{"formula": "MgPbSe2", "sg": "R-3m, rhombohedral", "xc": "PBEsol", "volume [Å³ per atom]": 24.3}
{"formula": "Cu3Ni2", "sg": "Immm, orthorhombic", "xc": "PBE", "volume [Å³ per atom]": 11.5}